First-principles data

Q: What does DFT (r2SCAN) give for LaIr2 (space group Fd-3m)?
A: The ω_max is 188 cm⁻¹, the ⟨ωph⟩ is 107 cm⁻¹, the Debye temperature from the mean phonon frequency is 205 K, the maximum phonon gap width Δω_max is 0 cm⁻¹, the zero-point energy is 19.9 meV/atom and the specific isochoric heat capacity cv at T = 298 K is 0.140 kJ/(kg K).

Task: estimate the hybrid DFT (HSE06) result for K2Al2Sb2O7 (space group P-3m1).
Answer: high-frequency dielectric constant 2.92, refractive index (RI) 1.71, birefringence magnitude 0.102, sub-bandgap reflectance 0.068 and αe 20.7 Å³ per formula unit

Task: estimate the HSE06 + spin-orbit coupling result for hole carriers in Sr3In(BO3)3 (space group R-3) (remark: The holes are so heavy that they may hop rather than move in bands, which the calculation assumes).
Answer: thermopower at 600 K for a doping level of 1e+18 cm⁻³ 846 μV K⁻¹, thermopower at 600 K for a doping level of 1e+19 cm⁻³ 647 μV K⁻¹, thermopower at 600 K for a doping level of 1e+20 cm⁻³ 449 μV K⁻¹ and thermopower at 600 K for a doping level of 1e+21 cm⁻³ 247 μV K⁻¹

Task: estimate the DFT (r2SCAN) result for ZnBeGe2N4 (space group I-4) (remark: signs depend on the cell's orientation).
Answer: electro-optic tensor element r41 0.15 pm/V, electro-optic tensor element r63 0.14 pm/V, electro-optic tensor element r13 -0.10 pm/V and electro-optic tensor element r51 -0.05 pm/V

Task: estimate the r²SCAN+rVV10 and r²SCAN result for CaGeSe2 (space group Pm).
Answer: Fröhlich coupling constant α for electrons 0.755, polaron binding energy for electrons 17 meV, polaron-renormalized electron effective mass 0.30 m_0, Frohlich coupling strength for holes 0.729, stabilisation energy of the hole polaron 16 meV and polaron-renormalized hole effective mass 0.31 m_0

Q: What does r²SCAN+U give for YCoTeO6 (space group P-31c)?
A: The cell volume per atom is 11.8 Å3/atom.

Q: What does DFT (r2SCAN) give for the O 1s photoelectron line of Sc3AlO6 (space group R-3) (reference: IrO2, in space group 136)?
A: The core-electron binding energy (CEBE) measured from the VB top is 527.75 eV, the ΔBE is -2.25 eV, the initial-state contribution to the binding energy shift is -4.12 eV and the final-state contribution to the core-level shift is 1.87 eV.

Q: What does r²SCAN + spin-orbit coupling give for hole carriers in In2TeS4 (space group I4/m)?
A: The thermopower at 900 K for a doping level of 1e+18 cm⁻³ is 808 μV K⁻¹, the thermopower at 900 K for a doping level of 1e+19 cm⁻³ is 610 μV K⁻¹, the thermopower at 900 K for a doping level of 1e+20 cm⁻³ is 411 μV K⁻¹ and the thermopower at 900 K for a doping level of 1e+21 cm⁻³ is 209 μV K⁻¹.